Calculated properties

## In-Ga-O in the amorphous phase (In:Ga at. ratio 1:5), H atom (neighbours Ga at 1.61 Å (which has 5 O); nearest O at 2.61 and 2.73 Å) at an O vacancy holding one H (charge 0; as H on metal; the missing O was bonded to 3 Ga; nearest metals Ga at 2.1 Å, Ga at 2.3 Å, Ga at 2.5 Å, Ga at 3.2 Å and In at 3.4 Å)
r2SCAN meta-GGA results
remark: not checked against measurements; a learned potential made the glass; this form is never the stable one in HSE06
isotropic hyperfine coupling a_iso(¹H): 3.9 MHz
smallest-magnitude eigenvalue of the ¹H hyperfine matrix: 2.9 MHz
intermediate-magnitude principal value of the ¹H hyperfine tensor: 3.0 MHz
strongest principal hyperfine coupling to the hydrogen-1 nucleus: 5.7 MHz